Computed values

With r²SCAN, we obtain for monoclinic Hf2Ti3Ga4 (space group P21/c) a formation energy per atom of -0.6 eV atom⁻¹.
Calculations on orthorhombic ZrPdSn (space group Pnma) with r²SCAN yield a formation energy per atom of -0.7 eV atom⁻¹.